Simulation summary

crystal	symmetry	functional	result
Mn3Nb6O11	P-3m1, No. 164	HSE06	computed band gap 1.3 eV
BaLa5Se8	I-4	r2SCAN+rVV10	volume 27 Å³/atom